First-principles data

Gd$_{2}$LuO$_{6}$Sc (P2$_{1}$/c) was studied in PBE, where its mass density equals 7.811 g/cm³, its mean NN distance equals 2.160 Å, its a-axis length equals 5.586 Å, its b-axis length equals 5.854 Å, its unit-cell edge length c equals 9.889 Å and its β (conventional cell) equals 124.0 °.
Si$_{4}$TaTiV$_{2}$ (Pmm2) was studied in PBEsol, where its mass density equals 6.532 g/cm³, its mean NN distance equals 2.562 Å and its mean Ta–neighbor distance (12 nearest neighbors) equals 2.749 Å.
fcc Ni(001) (slab thickness = 8.7 Å) was studied in PW91 (remark: doubtful: it includes the strain energy of another functional's geometry), where its surface formation energy equals 2.22 J m⁻². When Ni (Fm-3m) is measured, the mean surface energy is 2.28 J/m² (crystal-vapor).
Within PBE, neutral gallium on the arsenic site in AsGaSc$_{2}$Ta$_{2}$ (F222) (pure-element reservoirs, 36-atom supercell) is found to have a formation enthalpy of 1.49 eV.